Calculated properties

RbCsGe₂Cl₆ (space group Pm, no. 6) | DFT (PBE) | cell volume per atom 36.0 Å³/atom